Calculated properties

1. bare (100)-oriented silicon surface with asymmetric dimers in a primitive (2×2) pattern, surface Si atom (bonded to 3 Si, and to Cl of the adsorbate; 0.3 Å below the adsorbate-free surface's top heavy atom; one of 2 alike) beside reacted HfCl4 (split into Cl2Hf (on Si) and 2 × Cl (on Si)), areal coverage of 0.85 per square nanometer: r2SCAN ΔSCF on r2SCAN+rVV10 geometries (remark: its lab check passed, but had no case like this; other products may be lower) EB(Si 2p3/2) (adsorbate-free surface E_vac = 0, calibrated to one experimental line) 105.08 eV, binding energy offset of the silicon 2p3/2 photoemission peak from the substrate's own peak 0.84 eV, initial-state Si 2p3/2 chemical shift referenced to the substrate signal 0.66 eV, screening component of the substrate-referenced silicon 2p3/2 binding-energy shift 0.18 eV
2. amorphous SiO2 surface with OH at an areal density of 4.1 nm⁻², Si atom (in Cl4HOSi2; bonded to O, Cl and Si, and to O of the surface) of the adsorbed product of the step O-Si(SiCl3)Cl2* + H2O → O-Si(SiCl3)Cl(OH)* + HCl (earlier: Si2Cl6 binds at O-H and loses Cl as HCl; SiCl3 = trichlorosilyl), areal coverage of 0.69 per square nanometer: r2SCAN ΔSCF on r2SCAN+rVV10 geometries (remark: its lab check passed, but had no case like this; one small patch, and a learned potential made the glass; the surface is metastable, as it has a lower form; the product may have lower forms) EB(Si 2p3/2) (adsorbate-free surface E_vac = 0, calibrated to one experimental line) 108.06 eV, binding energy offset of the silicon 2p3/2 photoemission peak from the substrate's own peak -0.80 eV, initial-state Si 2p3/2 chemical shift referenced to the substrate signal -0.41 eV, screening component of the substrate-referenced silicon 2p3/2 binding-energy shift -0.39 eV